{"compound": "O6TaVZn", "space_group": "P1, triclinic", "method": "PBEsol", "longest Zn bond length in the first coordination shell [Å]": 1.998}
{"compound": "Au2Si5Sr2Zn", "space_group": "Amm2, orthorhombic", "system": "uniaxially strained by +0.5% along [100]", "method": "r2SCAN", "longest Zn bond length in the first coordination shell [Å]": 2.614, "average strain perpendicular to the loading direction [%]": -0.157}
{"compound": "MgRhZn", "space_group": "Amm2, orthorhombic", "system": "+3% (100) biaxial strain", "method": "r2SCAN", "longest Zn bond length in the first coordination shell [Å]": 3.187, "perpendicular strain ε_⊥ along the (100) normal [%]": -2.169}
{"compound": "wurtz-kesterite copper zinc silicon sulfide", "system": "uniaxially strained by +1% along [100]", "method": "r2SCAN", "longest Zn bond length in the first coordination shell [Å]": 2.351, "average strain perpendicular to the loading direction [%]": -0.239}